DFT results

With r²SCAN, we obtain for Lu2S3 (space group Pnma) a volume of 20.3 Å³ per atom.

Calculations on CuCoO3 (space group R-3) with r2SCAN+U yield a density of 6.31 g/cm³ and an energy above competing phases of 39 meV/atom.